DFT results

| Crystal | Case | Method | Remark | Result |
|---|---|---|---|---|
| an extra P atom in amorphous TiSi | relaxed from the largest voids, mean over sites | r²SCAN | this method missed its lab check; a learned potential made the glass; other atoms move most in some hops; single hops understate the barrier to diffusion | energy barrier of the most facile single hop 0.80 eV; saddle-point energy of the lowest-barrier hop relative to bulk P 0.41 eV |
| K atom inserted into amorphous Ti₃₅Al₁₅N₅₀ | initial guess: largest voids, structure relaxed, mean across sites | r²SCAN | this method missed its lab check; a learned potential made the glass; single hops understate the barrier to diffusion | energy barrier of the most facile single hop 2.06 eV; saddle-point energy of the lowest-barrier hop relative to bulk K 4.20 eV |